1. h-boron nitride, V_B–N_B, experimental lattice parameters, charge state 0, Cs symmetry: RPBE bond length N-N (the shortest at the defect) 1.246 Å